Computed values

SrRhAs in P213 by DFT-LDA → average DOS within approximately ±0.4 eV of the Fermi level 0.335 states/eV per atom